Simulation summary

HISS run on an In vacancy with added H near the interface of amorphous HfO2 on amorphous In2O3, 3.0 Å into the amorphous In2O3 from interface 1 (remark: one site in one model; a metastable level in HSE06; includes a wider rearrangement of the stack; the same calculation in HSE06 missed its lab check) finished: defect level (+1/0) above EV of a-In₂O₃ = 1.09 eV, defect level (0/-1) above EV of a-In₂O₃ = 1.38 eV